Computed values

r2SCAN gives VWPd6 (space group P-6m2) (remark: metallic, and in good metals electrons carry most of the heat) a Pugh's ductility index (B/G) of 2.59, a longitudinal wave speed c_L of 5.08 km s⁻¹, a transverse acoustic velocity of 2.57 km s⁻¹, a Debye velocity of 2.88 km s⁻¹, a Debye temperature (Θ_D) of 349 K and a minimum lattice contribution to the thermal conductivity of 0.95 W/(m K).